PbIn9 (space group C2)
functional: r2SCAN
E$_f$: 0.00 eV/atom

Co$_4$GeSi$_3$ (space group R3)
functional: revTPSS
E$_f$: -0.62 eV/atom

cubic LaAlO3 (space group Pm-3m)
functional: MACE-MPA-0+D3(BJ) (machine-learned potential)
E$_f$: -3.58 eV/atom
lab value: La2Al2O6 (R-3c): formation enthalpy = -3588 kJ/mol (298 K)

CdPbZr2S6 (space group Pmm2)
functional: r2SCAN
E$_f$: -1.15 eV/atom